Computed values

According to DFT-PBE, LaFe3 in #194 has an enthalpy of formation of 0.12 eV per atom. According to DFT-PBE, V11Ga2Al3 in #115 has an E_compound − E_competing phases of 10 meV per atom, an E_coh per atom of 4.85 eV per atom and a DOS at the Fermi level of 1.23 per eV per atom.